First-principles data

Q: What does r2SCAN give for SrAuP(11-20) (No. 187) (6.4 Å film)?
A: The ionization potential (IP) is 3.85 eV.